DFT (PBEsol) predicts that Cs2KI3 (space group No. 164) has a calculated smallest direct gap of 3.840 eV.